Computed values

Compound; Symmetry; Case; Method; Remark; Result
orthorhombic Hf-Ti-Ta-Fe compound HfTiTaFe; Fmmm, No. 69; -; r²SCAN; -; atomic volume 16.6 A^3/atom
HgSnBi2; Fm-3m; (110) surface, 8.1 Å film; PBEsol; -; E_surf 0.34 J m-2
cubic Ti-V compound TiV3; Fm-3m, No. 225; Mg substitutional on Ti, substituted fraction x = 1/8; r2SCAN+SOC; -; density of states within about 0.4 eV of the Fermi energy 1.614 states/eV per atom
monoclinic calcium yttrium zirconium nitride CaY3Zr2N6; C2/m, No. 12; -; r²SCAN; -; shortest interatomic contact 2.201 angstrom
ordered MoS0.5Se1.5; -; Te substitutional on Se (site 2 of 3) in a sheet, substituted fraction x = 1/18; PBEsol; doubtful; E_vac − E_VBM 5.66 eV
orthorhombic W-Rh compound WRh5; Amm2, No. 38; -; PET-MAD-S 1.6 (machine-learned potential); -; atomic volume 14.0 A^3/atom
cubic Ti-Ir-Al compound Ti6Ir7Al16; Fm-3m, No. 225; neutral vacant Ir site (site 1 of 2), cell size N_atoms = 29; PBEsol; -; density of states within about 0.4 eV of the Fermi energy 0.481 states/eV per atom
hexagonal Au-Bi compound Au2Bi3; P63/mmc, No. 194; (0001) face, d_slab = 6.7 Å; PBEsol; -; E_surf 0.54 J m-2